ordered GeSe0.25S0.75 [P-1], platinum-on-germanium substitution, ordered alloy, Wyckoff position 2i with 2 S and 1 Se neighbors at an average distance of 2.48 Å; HSE06 (remark: a further charge may be stable); minimum stable charge q_min: -2 e
ordered Sc0.125Al0.875N [Cm], interstitial palladium, ordered phase of the alloy; DD-RSH-CAM (remark: a lower state may be missing; a charge may not be stable; a further charge may be stable; this method missed its lab check); minimum stable charge q_min: -2 e
zinc-blende ZnS [F-43m], C on Zn's site; r2SCAN with HSE06 band edges (remark: a charge may not be stable); minimum stable charge q_min: -2 e